DFT results

GAM predicts that a (110) slab of Nb-W compound Nb8W (space group I4/mmm) (thickness t = 20.8 Å) has a work function of 4.4 eV.